crystal & space group & case & method & remark & result \\
\hline
the gas-phase ligand exchange VCl4 + SiH(CH3)3 → VHCl3 + SiCl(CH3)3 & - & - & PW6B95-D3(BJ)//ωB97X-D3(BJ) & not checked against measurements & reaction enthalpy at 298 K 20.9 kJ/mol \\
HfSiO$_{4}$ & #141 & defect pair of phosphorus substituting for silicon and an oxygen vacancy, charge 0, spin 1/2, about Cs symmetry, nucleus: Si with 4 O at 1.62 to 1.63 Å, 3.59 Å from the atom with the most spin & DFT-HSE06 & this charge is never the stable one; the isotropic part lacks core polarization & isotropic ²⁹Si hyperfine coupling a -39.3 MHz; axial ²⁹Si hyperfine coupling b (A∥ = a + 2b) -1.11 MHz \\
β-Ga2O3 & C2/m & C on O's site next to a vacancy of O, on the O site with 3 Ga neighbours at a mean 1.91 Å and the O site with 4 Ga neighbours at a mean 2.01 Å, net spin 1 μB at charge +1 and 0 μB at charge 0, in a metastable form at charge +1 & DFT-HSE06 & one charge is never the lowest (negative U) & transition level above valence band (+1/0) 2.36 eV; transition level below conduction band (+1/0) 1.85 eV \\
(0001) face of beta-Si$_{3}$N$_{4}$ carrying 6.0 NH$_{2}$ sites and 6.0 NH sites per nm² & - & band of the umbrella of CH3 bonded to N (2 modes per cell) at the reacting site after the step N-H* + Mo(NtBu)2(NMe2)2 → N-Mo(NtBu)2(NMe2)* + HNMe2, cell area 1.5 nm² & rev-vdW-DF2 & such values missed their lab check in r2SCAN+rVV10; the product may have lower forms & harmonic wavenumber (intensity-weighted mean) 1401 cm-1 \\
4H-SiC & - & defect pair of chlorine substituting for carbon and nitrogen substituting for carbon, 4H polytype, charge +1, spin 1/2, on the hexagonal site of C and the hexagonal site of C, about C1 symmetry, nucleus: Si with 3 C at 1.83 Å, 1 Cl at 2.43 Å and 2 Si at 2.64 Å, with the most spin & DFT-HSE06 & the isotropic part lacks core polarization & isotropic ²⁹Si hyperfine coupling a -93.0 MHz; axial ²⁹Si hyperfine coupling b (A∥ = a + 2b) -44.1 MHz \\
amorphous In-Zn oxide (In:Zn = 1:2) & - & Zn atom (bonded to 4 O; 3.79 Å from the defect) at interstitial H (charge -1; as H on metal; nearest metals Zn at 1.8 Å, In at 2.0 Å, Zn at 2.8 Å, Zn at 3.0 Å and In at 3.0 Å) & DFT-r2SCAN & such values missed their lab check; a learned potential made the glass; usually not the lowest form at this charge & quadrupole coupling C_Q of ⁶⁷Zn -12.6 MHz; field-gradient asymmetry η 0.88 \\
aqueous-phase [Pd(C$_{2}$H$_{8}$N$_{2}$)(OH)(H$_{2}$O)]+ & - & square planar, singlet, ligand bound by 2 amine N; ligand, in any protonation state: ethylenediamine & B3LYP-D4/C-PCM with no outer waters & - & O-H bond length of the most positive H 0.973 Å; zero-point energy 405.8 kJ/mol; coordination number of Pd 4 \\
amorphous 2:1:1 indium-gallium-zinc oxide & - & In atom (with a share of the trapped electrons; neighbours O at 2.11, 2.16, 2.27 and 2.48 Å; nearest metal In at 2.82 Å; 3.01 Å from the defect) at an O vacancy (charge 0; the missing O was bonded to 2 In, 1 Ga and 1 Zn; nearest metals Ga at 2.2 Å, Zn at 2.2 Å, In at 2.3 Å, In at 2.6 Å and In at 3.0 Å) & HSE06 ΔSCF on r2SCAN geometries & not checked against measurements; a learned potential made the glass; includes a lasting rearrangement of the glass & core-level In 3d binding-energy shift (relative to its element's mean in the defect-free film) -0.56 eV \\
α-Bi$_{2}$Se$_{3}$ & - & carbon substituting for bismuth & r2SCAN+rVV10 & - & Bader charge of the C atom (defect charge +1) -0.59 e \\
COOH on acac-precovered Rh(211) (1.7 acac/nm²) & - & 1.78 nm² cell, acac: acetylacetonate & r2SCAN+rVV10//rev-vdW-DF2 & the same calculation in rev-vdW-DF2 missed its lab check on clean surfaces; the slab's lower magnetic state isn't used; the clean surface's cell may differ in width & change in adsorption energy from the clean surface (positive if weaker) -0.31 eV \\
surface reaction SiH$_{3}$CH$_{3}$_ad → SiH$_{2}$CH$_{3}$_ad + H_ad on Si-terminated MoSi$_{2}$(112) (tetragonal phase) in the presence of 6.5 coadsorbed Br per nm² & - & surface cell area 1.24 nm² & RPBE//rev-vdW-DF2 & the surface itself rearranges; the layer rearranges into a higher form than its reference, and a lower one may exist; the layer has a lower arrangement that the search missed & reverse activation barrier from the separately adsorbed products 1.29 eV \\
the reaction CHCHCCHCC* → CCHCC* + C2H2* on Ir(100) & - & - & RPBE//rev-vdW-DF2 & not checked against measurements & reaction energy (each species adsorbed separately) 0.02 eV \\
gaseous BH2(NEt2) & - & name: (diethylamino)borane & binary-encounter-Bethe (BEB) theory on G0W0 levels//ωB97X-D3(BJ) & this method missed its lab check & peak total electron-impact ionization cross section 16.5 Å² \\
polar orthorhombic HfO$_{2}$ & #29 & defect pair of titanium substituting for hafnium and an interstitial hydrogen atom, charge +2, spin 1/2, about C1 symmetry, nucleus: O with 1 Ti at 1.89 Å and 2 Hf at 2.23 to 2.55 Å, 2.23 Å from the atom with the most spin & DFT-HSE06 & the electron may be partly the host's own & principal ¹⁷O hyperfine value (smallest in size) 20.5 MHz; principal ¹⁷O hyperfine value (middle in size) 21.1 MHz; principal ¹⁷O hyperfine value (largest in size) -197 MHz; core-polarization part of the isotropic ¹⁷O hyperfine coupling 63.8 MHz \\
amorphous In-Ga oxide (In:Ga = 1:5) & - & Ga atom (bonded to 4 O; to 5 O without the defect; 2.19 Å from the defect) at an O vacancy with one H 3.0 Å away (charge -1; as H on metal; the missing O was bonded to 3 Ga; the metals nearest to the vacant site are Ga at 1.4 Å, Ga at 1.7 Å, Ga at 2.2 Å, Ga at 3.5 Å and Ga at 3.5 Å) & HSE06 on r2SCAN geometries & such values missed their lab check; a learned potential made the glass; metals trap two of the electrons, and in HSE06 such forms are almost never as stable as charge +1; includes a lasting rearrangement of the glass & quadrupole coupling C_Q of ⁷¹Ga 17.0 MHz \\
monoclinic ZrO$_{2}$ & - & fluorine substituting for oxygen, oxygen site having 3 zirconium neighbours, mean distance 2.09 Å, excess of spin-up over spin-down worth 0 μB at charge +1 and 1 μB at charge 0 & DD-r2SCAN & - & mass-weighted displacement ΔQ between the charge states (+1/0) 1.68 amu^½ Å; largest displacement of an atom between the charge states (+1/0) 0.19 Å \\
substitutionally Ce-doped MgZnO$_{2}$ (Pmc21, 6.25% of Mg sites, 1.3×10²¹ cm⁻³) & - & neutral dopants arranged periodically in an ordered alloy, fixed undoped r2SCAN cell, without spin-orbit interaction & HSE06 on r2SCAN geometries & this method missed its lab check & optical effective mass along a (undoped host with as many electrons in rigid bands) 0.480 m_e; optical effective mass along b (undoped host with as many electrons in rigid bands) 0.496 m_e; optical effective mass along c (undoped host with as many electrons in rigid bands) 0.488 m_e \\
amorphous gallium-zinc oxide (1:2 Ga:Zn) & - & O atom (bonded to 1 Ga and 3 Zn; 3.54 Å from the defect) at an O vacancy holding one H (charge -1; as H on metal; the missing O was bonded to 1 Ga and 3 Zn; nearest metals Zn at 1.8 Å, Zn at 1.9 Å, Zn at 1.9 Å, Ga at 2.3 Å and Zn at 3.2 Å) & DFT-r2SCAN & such values missed their lab check; a learned potential made the glass; metals trap two of the electrons, and in HSE06 such forms are almost never as stable as charge +1 & quadrupole coupling C_Q of ¹⁷O -2.33 MHz; field-gradient asymmetry η 0.71 \\
zincblende SiGe & - & defect pair of boron substituting for silicon and an interstitial fluorine atom, an ordered alloy, charge -1, spin 1/2, about C3v symmetry, nucleus: Si with 4 Ge at 2.39 to 2.40 Å, 5.55 Å from the atom with the most spin, mean of 3 alike & DFT-HSE06 & this charge is never the stable one; probably depends on the cell's size; the isotropic part lacks core polarization & principal ²⁹Si hyperfine value (smallest in size) -34.9 MHz; principal ²⁹Si hyperfine value (middle in size) -35.1 MHz; principal ²⁹Si hyperfine value (largest in size) -42.1 MHz \\
amorphous In-Zn oxide (In:Zn = 1:3) & - & O atom (bonded to 4 Zn; 3.86 Å from the defect) at an O vacancy holding two H (charge +2; as one H on metal and a hydroxyl; the missing O was bonded to 3 In and 1 Zn; nearest metals Zn at 1.7 Å, In at 2.0 Å, In at 2.6 Å, In at 3.0 Å and In at 3.6 Å) & DFT-r2SCAN & not checked against measurements; a learned potential made the glass; without the cell's charged background, about 0.2 eV higher per unit of positive charge; with the core hole its sign may differ & initial-state O 1s binding-energy shift (relative to its element's mean in the defect-free film) 0.07 eV; initial-state O 1s binding-energy shift (relative to the same atom without the defect) -0.04 eV \\
unbroken Si-N bond near the Si$_{3}$N$_{4}$-on-Si(001) interface & - & 0.5 Å into the Si from interface 1, total charge 0, reaction: among the atoms of Si-N + HF, a step that breaks F-H and forms Si-F and N-H & r2SCAN+rVV10 & one path at one site in one model; not checked against measurements & energy of the initial state relative to the neutral site alone and HF in the gas -0.24 eV; energy of the final state relative to the neutral site alone and HF in the gas -0.37 eV \\
h-BN & - & defect pair of magnesium substituting for boron and a nitrogen vacancy, at the measured lattice, charge +1, spin 1/2, about Cs symmetry, nucleus: B with 3 N at 1.42 to 1.44 Å, 1.42 Å from the atom with the most spin, mean of 2 alike & r2SCAN on HSE06 geometries & - & quadrupole coupling eQVzz/h of ¹¹B 3.81 MHz; net spin on the atom (in its Voronoi cell) -0.001 electrons \\
amorphous In-Ga oxide (In:Ga = 1:2) & - & In atom (bonded to 5 O; 3.62 Å from the defect) at an O vacancy with one H 4.3 Å away (charge +1; as H on metal; the missing O was bonded to 1 In and 2 Ga; the metals nearest to the vacant site are Ga at 1.9 Å, In at 2.0 Å, Ga at 2.3 Å, In at 2.9 Å and Ga at 3.5 Å) & HSE06 on r2SCAN geometries & such values missed their lab check, which had only other elements; a learned potential made the glass; the sign means little, as η is near 1 & quadrupole coupling C_Q of ¹¹⁵In 117 MHz \\
amorphous InGaZnO4 with 6.9 OH per nm² & - & band of the W-O stretch of O bonded to Ga and W (mixed with the Ga-O stretch of O bonded to Ga and W; one mode per cell) at the reacting site after the step O-H* + WF6 → O-WF5* + HF, 1.2 nm² cell & rev-vdW-DF2 & such values missed their lab check in r2SCAN+rVV10; one small patch, and a learned potential made the glass; the product may have lower forms & harmonic wavenumber 837 cm-1 \\